Calculated properties

Q: What does PBEsol give for InGaS3 (space group No. 161)?
A: The unit cell dimension a is 6.362 angstrom, the c lattice constant is 17.03 angstrom, the crystal density is 4.685 g cm⁻³, the mean nearest-neighbour (NN) spacing is 2.433 angstrom and the closest atom–atom distance is 2.405 angstrom.